First-principles data

yttrium gallium oxide (Y<sub>3</sub>Ga<sub>5</sub>O<sub>12</sub>) (Ia-3d) by the study of doping limits (r²SCAN, against HSE06's band edges) → n-type dopability limit below the conduction-band minimum (CBM) 0.06 eV, p-type Fermi-level pinning energy above the valence-band maximum 1.01 eV
Ba<sub>2</sub>O(OH)<sub>2</sub> (C2/m) by DFT-HSE06 → theoretical energy gap 4.36 eV